Simulation summary

willemite-II Si3N4 [I-43d] by PET-OMAD-S (machine-learned potential) → energy relative to the P63/m structure 80.62 meV/atom
AlGaYN3 [Imm2], cell parameters taken from InGaAlN3 by DFT-PBE → mean distance to the nearest neighbour 2.062 Å, mean distance from the Y site to its 6 nearest neighbours 2.289 Å
Cu2RuNiCo4 [P2/m] by DFT (LDA) → formation energy 0.20 eV per atom
Cs4HgCdTe2 [R-3m], -1% biaxial strain in the (0001) plane by HSE06@PBE → calculated smallest direct gap 2.366 eV